Bi4Ni in P4/nbm, tetragonal by DFT-r2SCAN (remark: doubtful; without LO-TO splitting) -> ω_max(Γ) 118 1/cm
WRu12 in Im-3 by PET-OMat-S (machine-learned potential) (remark: without LO-TO splitting) -> ω_max(Γ) 244 1/cm
AlZn2NO2 in Cmc2_1, orthorhombic by DFT-PBEsol (remark: without LO-TO splitting) -> ω_max(Γ) 763 1/cm
Sc4CSn2 in I4/mmm by PET-MAD-S 1.6 (machine-learned potential) (remark: without LO-TO splitting) -> ω_max(Γ) 514 1/cm
Cu6ZrHf in R-3, rhombohedral by MACE-MPA-0 (machine-learned potential) (remark: without LO-TO splitting) -> ω_max(Γ) 214 1/cm
IrY2Si in Amm2, orthorhombic by DFT-PBEsol (remark: without LO-TO splitting) -> ω_max(Γ) 331 1/cm
TaIr2Ga in I4/mmm by DFT-PBEsol (remark: without LO-TO splitting) -> ω_max(Γ) 206 1/cm
Ta4RhCo in P4/mcc by DFT-PBEsol (remark: without LO-TO splitting) -> ω_max(Γ) 347 1/cm
Cu2GeS2Te in Imm2, orthorhombic by DFT-PBEsol (remark: without LO-TO splitting) -> ω_max(Γ) 362 1/cm
SnAuPt4 in P2_1/m, monoclinic by SevenNet-l3i5 (machine-learned potential) (remark: without LO-TO splitting) -> ω_max(Γ) 153 1/cm
Ni4Rh in I4/m, tetragonal by PET-OMat-S (machine-learned potential) (remark: without LO-TO splitting) -> ω_max(Γ) 250 1/cm
CdPb5S6 in C2/m, monoclinic by MACE-MPA-0 (machine-learned potential) (remark: without LO-TO splitting) -> ω_max(Γ) 233 1/cm
Al2Pt2Ba in I4/mmm, tetragonal by DFT-PBEsol (remark: without LO-TO splitting) -> ω_max(Γ) 297 1/cm
Ni4GeSi3 in Pmn2_1, orthorhombic by SevenNet-l3i5 (machine-learned potential) (remark: without LO-TO splitting) -> ω_max(Γ) 368 1/cm
Pt5Co3 in P4/mmm, tetragonal by MEAM (force field) (remark: without LO-TO splitting) -> ω_max(Γ) 215 1/cm
Cd2BeSeTe2 in Imm2, orthorhombic by DFT-PBEsol (remark: without LO-TO splitting) -> ω_max(Γ) 436 1/cm
Ir2NiCu2Al5 in Amm2 by MACE-MPA-0 (machine-learned potential) (remark: without LO-TO splitting) -> ω_max(Γ) 342 1/cm
La2Ir2Ni in Immm by DFT-PBEsol (remark: without LO-TO splitting) -> ω_max(Γ) 241 1/cm
CuHfNS in R-3m by DFT-PBEsol (remark: without LO-TO splitting) -> ω_max(Γ) 589 1/cm
CaSc2Pt3 in P4/mmm by PET-MAD-S 1.6 (machine-learned potential) (remark: without LO-TO splitting) -> ω_max(Γ) 262 1/cm
Ga5N2PAs2 in R3m, rhombohedral by DFT-PBEsol (remark: without LO-TO splitting) -> ω_max(Γ) 600 1/cm
FrNa2AsS4 in I-42m by DFT-PBEsol (remark: without LO-TO splitting) -> ω_max(Γ) 397 1/cm
AgPd3Ti2 in P4/mmm, tetragonal by EAM (force field) (remark: without LO-TO splitting) -> ω_max(Γ) 251 1/cm
CuPd2Mg in Fm-3m, cubic by MACE-MPA-0 (machine-learned potential) (remark: without LO-TO splitting) -> ω_max(Γ) 266 1/cm
Al8CuRu3 in Immm, orthorhombic by DFT-PBEsol (remark: without LO-TO splitting) -> ω_max(Γ) 437 1/cm
Zn3PdPt2Zr3 in P-62m, hexagonal by MACE-MPA-0 (machine-learned potential) (remark: without LO-TO splitting) -> ω_max(Γ) 186 1/cm
K2TlPO4 in Imm2 by MACE-MPA-0 (machine-learned potential) (remark: without LO-TO splitting) -> ω_max(Γ) 949 1/cm
Sn2Ag8Mg in C2/m, monoclinic by DFT-PBEsol (remark: without LO-TO splitting) -> ω_max(Γ) 223 1/cm
MgCo5Ga4 in P4/mmm by DFT-PBEsol (remark: without LO-TO splitting) -> ω_max(Γ) 336 1/cm
Fe2Ge in P-62m, hexagonal by DFT-PBEsol (remark: without LO-TO splitting) -> ω_max(Γ) 318 1/cm
Zn2RuZr3 in P-3m1, trigonal by MACE-MPA-0 (machine-learned potential) (remark: without LO-TO splitting) -> ω_max(Γ) 195 1/cm
Nb2Ni2GeSi in Pmc21 by PET-OMat-S (machine-learned potential) (remark: without LO-TO splitting) -> ω_max(Γ) 399 1/cm